Calculated properties

the aqueous cleavage of the Si-N bond of Si(OH)2-NH in the ring Si(OH)2NH(SiH2NH) (a cluster model of silicon nitride) by acid hydrolysis with H3O⁺, 3 further explicit waters, etchant at 1 mol/L, associative path by DLPNO-CCSD(T)/CBS//B3LYP-D4 plus ωB97M-V/SMD solvation (remark: this method missed its lab check) => Gibbs free energy of the reactant complex relative to the separated reactants at 25 °C 0.5 kJ mol⁻¹, Gibbs free energy change at 25 °C from the separated reactants to transition state 1 (Si-O bond-forming step) 6.2 kJ mol⁻¹, ΔG of the first intermediate (adduct) vs. separated reactants at 25 °C -29.0 kJ mol⁻¹, Gibbs free energy change from the separated reactants to the second intermediate, an adduct, at 25 °C -28.9 kJ mol⁻¹, relative Gibbs energy of the post-reaction complex (25 °C, separated reactants as zero) -111.8 kJ mol⁻¹
zinc blende AlN doped with 25% Gd on the cation sites, σ = 0, single SQS configuration, Al₃₆Gd₁₂N₄₈ by r2SCAN+rVV10 => effective CN of Al 4.0, average first-shell bond length of Al 1.918 angstrom, effective CN of Gd 4.0, average first-shell bond length of Gd 2.243 angstrom, effective CN of N 3.5, average first-shell bond length of N 1.943 angstrom
bare AlN(10-10) surface, F atom (bonded to S; one of 5 alike) of intact adsorbed SF6, at a coverage of 1.08/nm² by r2SCAN on r2SCAN+rVV10 geometries (remark: at best metastable, as a reacted form is lower) => highest minus lowest initial-state F 1s core-level shift (CLS) among like atoms 0.12 eV
the gas-phase ion-pair formation e⁻ + Ni(O2CH) → Ni⁺ + O2CH⁻ + e⁻ by r2SCAN-D4//ωB97X-D3(BJ) (remark: not checked against measurements) => thermochemical threshold at 0 K 8.90 eV
Si-terminated fluorite CoSi2(111) / one sheet of h-BN / Si-terminated fluorite CoSi2(111) junction, listed from the bottom up, matched at 4:9:4 surface cells, close-packed rows parallel, the two leads twinned, taking the sheet's zigzag rows by r2SCAN+rVV10 (remark: the same calculation in r2SCAN missed its lab check; an idealized interface) => work of adhesion (between the h-BN and the upper CoSi2) 0.38 J/m²
InGaZnO₄ in the amorphous state, O atom (neighbours Ga at 1.90 Å (which has 4 O), Ga at 1.90 Å (4 O), Zn at 2.09 Å (4 O), Zn at 2.20 Å (5 O); 2.72 Å from the defect) at an O vacancy (charge +2; the missing O was bonded to 1 Ga and 3 Zn; nearest metals Zn at 2.1 Å, Zn at 2.6 Å, Zn at 2.7 Å, Ga at 2.9 Å and In at 3.5 Å) by LAK on r2SCAN geometries (remark: such values missed their lab check; a learned potential made the glass) => ¹⁷O C_Q 3.68 MHz, asymmetry ηQ of the quadrupole coupling tensor 0.12
OH⁻-mediated Ti–O bond scission in the TiO₂ model cluster Ti(OH)₃-OTi(OH)₃ in water, reactants plus 3 explicit H2O, etchant conc. 1 M, hydrolysis route by B3LYP-D4/C-PCM (remark: this method missed its lab check; the metal has fewer neighbors than in many solids, so may react far more easily than its film; the metal may hold too few waters; ωB97M-V's barriers on metals are below measured ones; forms with a further bridge, which can be much lower, were left out) => Gibbs free energy at 25 °C of the upper point relative to the lower point (points taken from the ωB97M-V barrier) 44.7 kJ mol⁻¹
N(CH₃)₂* → CH₃NCH₂* + H* on Hf/N-terminated HfN(100) by optB88-vdW//rev-vdW-DF2 (remark: the same calculation in rev-vdW-DF2 missed its lab check; the program warned about an electronic state; the barrier may be too low, as DFT didn't follow the whole path) => activation barrier relative to the adsorbed reactant 0.78 eV
the gas-phase oxidative addition Ru(C2H5)Cp(CO) + CH4 → RuH(C2H5)(CH3)Cp(CO) by ωB97M-V//ωB97X-D3(BJ) (remark: this method missed its lab check on activation energies; a lower saddle may exist) => relative enthalpy ΔH of the singlet TS in step 1 of 2 at 298 K (separated reactants as zero) 58.2 kJ mol⁻¹
bare copper(111), reaction Ta(NMe2)5 → C10H29N5Ta* + H* (by C-H scission; Ta(NMe2)5 = pentakis(dimethylamido)tantalum) at a full inhibitor layer of acetic acid (bound by AcOH → C2H3O2* + ½ H2; 6.7 per nm²), slab cell with a surface area of 1.48 nm² by r2SCAN+rVV10 (remark: the inhibitors move aside, over an unknown barrier) => partial charge of the reacting C atom at the transition state from Bader analysis 0.50 e, partial charge of the reacting H atom at the transition state from Bader analysis -0.18 e
heavily doped Si (Fd-3m) with Ga substituting for 1.85% of the host atoms (9.2×10²⁰ cm⁻³), neutral dopants arranged periodically, fixed undoped r2SCAN cell, without spin-orbit interaction by LAK on r2SCAN geometries (remark: the same calculation in HSE06 missed its lab check) => calculated dopant-induced band-gap change ΔEg between host-derived band edges -0.114 eV
ruthenium aluminide (space group No. 221), substrate-free layer, 0.84 nm thick, parallel to the (110) plane, 4 monolayers, 300 K, transport along [001], projected onto atomic spheres by r²SCAN (remark: magnetic here, unlike the bulk, perhaps spuriously; functionals differ widely on its moments) => relative contribution of atomic layer 1 from the top (aluminum and ruthenium) to the ballistic conductance 26.2 %, relative contribution of atomic layer 2 from the top (aluminum and ruthenium) to the ballistic conductance 23.8 %
wurtzite-structure GaN containing 4.17 at.% calcium and 4.17 at.% silicon relative to total cations, zero stress, one Ga₄₄Ca₂Si₂N₄₈ special quasirandom structure (SQS), single-domain by r2SCAN+rVV10 (remark: not checked against measurements) => C11 344 GPa, C12 134 GPa, C13 103 GPa, C33 376 GPa, C44 91 GPa
3-atom Nb nucleus on H-terminated Si(111) (1 H per top Si), energetically lowest form found, including reactive binding to the surface by rev-vdW-DF2 (remark: the same calculation in r2SCAN+rVV10 missed its lab check; it reacts with the surface, and a lower structure may well be missing) => island binding energy per atom with respect to well-separated adatoms (> 0 if bound) 1.83 eV, E/atom above the bulk metal 1.60 eV
GaAs (space group F-43m), in tension along [110], other stresses relaxed by r²SCAN => volume change at 1% tensile strain 0.5 %, volume change at 2.5% tensile strain 1.4 %, volume change at 5% tensile strain 2.7 %, volume change at 7.5% tensile strain 3.9 %, volume change at 10% tensile strain 5.1 %, volume change at 12.5% tensile strain 6.2 %
Cu native-oxide surrogate, Cu₂O(100) with 5.6 bridging OH per square nanometer, reaction O-H* + RuCpEt(CO)2 → O-Ru(C5H5)(CO)2* + C2H6 (RuCpEt(CO)2 = dicarbonyl(cyclopentadienyl)(ethyl)ruthenium), slab cell with a surface area of 1.43 nm² by r2SCAN+rVV10 => r(Ru–O) for the bond formed, product structure 2.07 angstrom